an O vacancy near the interface of amorphous HfO2 on amorphous In2O3, 0.5 Å into the amorphous In2O3 from interface 2, at a site bonded to 1 Hf + 2 In | HISS (remark: one site in one model; one charge is only metastable; the glass itself may hold the carrier; a nearby site is lower; a lower state of another sort isn't counted; not converged with the cell's size; a lower structure may be missing; the same calculation in HSE06 missed its lab check) | transition level above valence band of amorphous In2O3 (+2/+1): 3.84 eV | transition level above valence band of amorphous In2O3 (+2/0): 3.43 eV
(101) surface of α-cristobalite SiO₂ with a single-silanol density of 4.9 nm⁻², O atom (in C6H17HfN2O; bonded to H and Hf; accepting an H bond from O) of the adsorbed product of the step O-Hf(NEtMe)3* + H2O → O-Hf(NEtMe)2(OH)* + HNEtMe (earlier: Hf(NEtMe)4 binds at O-H and loses NEtMe as HNEtMe), coverage 0.61 × 10¹⁴ cm⁻² | r2SCAN ΔSCF on r2SCAN+rVV10 geometries (remark: its lab check passed, but had no case like this; the product may have lower forms) | core-level O 1s binding energy (from the vacuum level of the adsorbate-free surface, calibrated to one measured line): 537.12 eV | core-level O 1s binding-energy shift (relative to the substrate's own line): -0.86 eV | initial-state part of the O 1s shift (relative to the substrate's own line): -0.70 eV | final-state (screening) part of the O 1s shift (relative to the substrate's own line): -0.16 eV
amorphous SiO2 on monolayer MoS2, S atom (bonded to 3 Mo at 2.39 Å; 2.8 Å from the defect's centre; 1.5 Å into the monolayer MoS2 from the interface) at an O dangling bond (backed by one Si) (charge -1; 0.7 Å into the amorphous SiO2 from the interface) in a stack | HSE06 ΔSCF on HSE06+D3(BJ) geometries (remark: atoms' shifts narrowly missed their lab check; one small model of the interface) | core-level S 2p binding-energy shift (relative to the mean line inside the monolayer MoS2 without the defect): -0.47 eV
Be + Rb system (two neutral atoms in free space), lowest state found, positive when the dipole vector (− to +) points toward Rb | scalar-relativistic r2SCAN | dipole moment (0.1 Å apart): 0.37 D | dipole moment (0.125 Å apart): 0.17 D | dipole moment (0.15 Å apart): 0.04 D | dipole moment (0.2 Å apart): -0.04 D | dipole moment (0.25 Å apart): 0.06 D | dipole moment (0.3 Å apart): -0.04 D
HCl(ads) on freestanding ML-MoS₂, associative (non-dissociative) adsorption at 0.72 nm⁻² | RPA@PBEsol//r2SCAN+rVV10 (remark: not checked against measurements) | adsorption energy (negative if bound): -0.10 eV
F + Ne system (two neutral atoms in free space), lowest-energy state found, separate α and β spatial orbitals | scalar-relativistic r2SCAN | expectation value of S² (0.07 Å apart): 0.75 | expectation value of S² (0.1 Å apart): 0.75 | expectation value of S² (0.125 Å apart): 0.75 | expectation value of S² (0.15 Å apart): 0.75 | expectation value of S² (0.2 Å apart): 0.77 | expectation value of S² (0.25 Å apart): 0.78
w-aluminum nitride, N_Al center, spin-polarized, total moment 1 μB at charge state +3 and 0 μB at charge state +2, not the lowest-energy structure but a metastable one at charge state +2 | r²SCAN (remark: one charge would lose its carrier to a band; such values missed their lab check) | relaxation energy (charge +2, from the geometry of charge +3): 1.11 eV
GaAs (gallium arsenide) (P6₃mc, hexagonal), I1 stacking fault on (0001), image separation of 49 Å | TASK on r2SCAN geometries (remark: not checked against measurements; a shift away from the gap comes only from the repetition) | computed band gap narrowing: -0.003 eV | valence band edge relative to the perfect crystal's: -0.005 eV | conduction band edge relative to the perfect crystal's: -0.002 eV
Bi-doped monoclinic Hf₀.₅Zr₀.₅O₂ (P21/c) with Bi on 12.5% of cation sites and charge-compensating vacancies on 3.12% of O sites, fully relaxed, single Hf₁₄Zr₁₄Bi₄O₆₂ SQS | LDA (remark: not checked against measurements) | shortest edge of the pseudocubic cell: 5.151 Å | middle edge of the pseudocubic cell: 5.163 Å | longest edge of the pseudocubic cell: 5.345 Å
CH₃CCCCH₃ on the Al/Ni-terminated (110) surface of NiAl | rev-vdW-DF2 | shortest bond from adsorbate C to surface Al: 2.02 Å | shortest bond from adsorbate C to surface Ni: 2.04 Å | longest C-C bond length within the adsorbate: 1.51 Å
phenol adsorbed on TiN(111), with a full layer of NH in the places of the next N, associative (non-dissociative) adsorption at 1.08 nm⁻² | r2SCAN+rVV10 (remark: an idealized termination) | net Bader charge on the adsorbate: -0.02 e | work function change on adsorption: 0.44 eV
silicon-I, Pt_Si center, charge +1, spin 1/2, about C3v symmetry, nucleus: Pt with 4 Si at 2.36 to 2.37 Å, part of the defect, 2.37 Å from the atom with the most spin | HSE06 (remark: transition-metal guests' couplings missed their lab check; the orbital term is left out, and may be large) | axial ¹⁹⁵Pt hyperfine coupling b (A∥ = a + 2b): 290 MHz
aqueous cleavage of the B-O bond of [B(OH)F2-OSiH3]⁻ (a cluster model of borosilicate glass) by acid hydrolysis with H3O⁺, 3 more waters included explicitly, 1 mol dm⁻³ etchant, proceeds dissociatively | r2SCAN-D4/SMD//B3LYP-D4 (remark: this method missed its lab check; no saddle was found, so a constrained structure stands in for it) | Gibbs energy of the second transition state relative to the separated reactants (B-O forms, 25 °C): 49.8 kJ/mol
beta-gallium(III) oxide (C2/m, monoclinic), Wᵢ center | G₀W₀@r2SCAN + r2SCAN relaxation energies (remark: a lower state may be missing; spin-orbit coupling matters here, and is left out; less sure for a partly filled d or f shell; an unsure finite-size correction; the host's gap may be too narrow; not converged with the cell's size; not checked against measurements) | transition level above valence band (+6/+5): 1.70 eV
gas-phase dissociative ionization e⁻ + In(allyl)Me → InMe⁺ + allyl + 2 e⁻ | r2SCAN-D4//ωB97X-D3(BJ) (remark: not checked against measurements) | thermochemical threshold energy at 0 K: 7.77 eV
InGaZnO₄ (amorphous, quench rate = 270 K/ps), O atom (bonded to 2 Ga and 2 Zn at 1.94 to 2.08 Å), undefected host, quenched structure no. 7 | r2SCAN with semicore states (remark: such values missed their lab check; a learned potential made the glass) | quadrupole coupling C_Q of ¹⁷O: 2.79 MHz
non-crystalline TiO₂ with 4.1 surface OH groups per square nanometer, HfCl4 adsorbed on a full inhibitor layer of (dimethylamino)trimethylsilane (bound by SiMe3(NMe2) + H* → SiC3H9* + C2H7N; 3.4 per nm²), surface cell area 1.46 nm² | ωB97M-V//r2SCAN+rVV10 (remark: not checked against measurements; it binds more strongly between the inhibitors; one patch of a glass that a learned potential made) | molecular adsorption energy (negative if bound): -0.50 eV
one C atom filling a single Si vacancy in the top atomic layer of the Si-terminated (021) facet of ZrSi₂, axes c < a < b | rev-vdW-DF2 | height of C above the clean surface's top atoms: -0.68 Å | displacement of C from the lattice site: 0.70 Å | distance from C to the nearest Si: 1.85 Å | Bader charge of C: -1.93 e | largest displacement of a host atom: 0.19 Å
amorphous Si₃N₄ with surface densities of 4.3 NH₂ and 4.3 NH per nm², reaction C5H9O2* + H2 → tBuCOOH + H* at a full inhibitor layer of pivalic acid (bound by tBuCOOH + NH2* → C5H9O2* + NH3; 3.4 per nm²), surface cell area 1.16 nm² | rev-vdW-DF2//r2SCAN+rVV10 (remark: r2SCAN+rVV10 missed its lab check on layers' densities and losses; its edge-sharing tetrahedra may be unusually reactive; one patch of a glass that a learned potential made; the slab has a lower form) | reaction energy (from the separated reactants to the adsorbed products): 0.11 eV | reaction energy (from the separated reactants to the separated products): 1.03 eV | desorption energy of the gaseous product: 0.92 eV
zero-bias junction of FE HfO₂(001) (Pca2_1) with Nb-terminated NbN(111) on both sides, 8 cation layers thick, NbN (NaCl structure) strained to the film's in-plane lattice, single-domain state, abrupt interfaces, polarization zero at cubic fluorite | TASK on r2SCAN+rVV10 geometries (remark: the same calculation in HSE06 missed its lab check) | electron barrier (interface that the polarization points away from): 1.80 eV | electron barrier (interface that the polarization points toward): 2.50 eV | hole barrier (interface that the polarization points away from): 4.08 eV | hole barrier (interface that the polarization points toward): 3.39 eV
gaseous Ga(MeCp)Me2, name: dimethyl(methylcyclopentadienyl)gallium | ωB97X-D3(BJ) | zero-point energy: 4.995 eV
splitting of chemisorbed CH₃CHCH into adsorbed CH₃CCH and a hydrogen adatom on Si-terminated NbSi₂(101̄2) | RPBE//rev-vdW-DF2 | activation barrier from the adsorbed reactant: 0.81 eV
In-Zn-O in the amorphous phase (In:Zn at. ratio 1:2), O atom (bonded to 1 In and 3 Zn at 1.94 to 2.12 Å) (the 2nd highest in coupling of 3 such), undefected host, quenched structure no. 1 | r²SCAN (remark: such values missed their lab check; a learned potential made the glass; the sign means little, as η is near 1) | quadrupole coupling C_Q of ¹⁷O: -1.67 MHz | field-gradient asymmetry η: 0.99
W-for-Pd substitution in amorphous Pd₇₈Cu₆Si₁₆, averaged over sites | PBEsol on r2SCAN geometries (remark: the same calculation in r2SCAN missed its lab check; a learned potential made the glass; some hops differ from the host atom's; sites were chosen for an easy hop of the host's atom) | activation energy of the vacancy hop relative to Pd's own (barrier difference less binding): 0.38 eV
MeCHO adsorbed on bare α-MoO3(010), coverage 0.77 per nm², reacted: 1 of its C on 1 O, rearranged, and in the adsorbate 1 C-H bond opened and 1 O-H bond formed | RPBE-D3//r2SCAN+rVV10 (remark: other products may be lower) | reactive adsorption energy from the gas (negative if exothermic): -0.57 eV
conversion of H₂O* and O* into 2 OH* on NiSi(111) terminated by both nickel and silicon | harmonic transition-state theory on r2SCAN+rVV10//rev-vdW-DF2 (remark: the same calculation in rev-vdW-DF2 missed its lab check on barriers) | log10 of the backward rate constant in s⁻¹ (300 °C, per site at unit coverages): 3.9
SiH₄ adsorbed on the hydroxylated (1̄11) surface of monoclinic ZrO₂ carrying 2.3 terminal OH, 2.3 bridging OH and 2.3 H₂O per nm², associative (non-dissociative) adsorption at 0.75 nm⁻² | r2SCAN+rVV10 | net Bader charge on the adsorbate: 0.02 e | vacuum level shift on adsorption: -0.07 eV
tetragonal PTO, Si_Ti center, at the chemical-potential limit giving the lowest formation energy, Δμ(Si) = -6.96 eV, Δμ(Ti) = -7.85 eV (elemental references) | r2SCAN with HSE06 band edges (remark: not checked against measurements) | formation energy with Fermi level at valence band top (charge 0): 1.44 eV | formation energy with Fermi level in mid gap: 1.44 eV
CH2C(O)CHCO adsorbed on Ru(10-11) | rev-vdW-DF2 (remark: this method missed its lab check) | formation energy (against CH4(g), H2O(g) and H2(g)): 2.88 eV
C adatom overlayer on Mo(111), supercell area of 1.2 nm² | RPBE//rev-vdW-DF2 | mean formation energy per adsorbate (0.8 per nm², against CH4(g) and H2(g)): 1.49 eV
α-beryllium oxide, H_O center, q = -1, H relaxed off-site to a vacancy–interstitial-like geometry, no electron–phonon scattering, defect density 1e20 cm⁻³, isotropic average | HSE06 (partly with r2SCAN force constants) + T-matrix and Boltzmann transport (remark: the same calculation in r2SCAN missed its lab check on dopants that give free carriers; the defect's scattering is probably a little low) | lattice thermal conductivity at 200 K: 243 W/(m K) | lattice thermal conductivity at 400 K: 135 W/(m K) | lattice thermal conductivity at 600 K: 97.8 W/(m K)
polar Pca2₁ phase of ZrO₂ with 3.12 cat.% Ni and compensating vacancies on 1.56% of O sites, fully relaxed, one Zr₃₁NiO₆₃ SQS, uniform switching through the tetragonal P4_2/nmc structure | GGA-PBEsol (remark: the same calculation in r2SCAN+rVV10 missed its lab check; probably an upper bound; real films switch at far lower fields) | intrinsic coercive field from the path's steepest slope (forward): 10.7 MV/cm | intrinsic coercive field from the path's steepest slope (backward): 8.6 MV/cm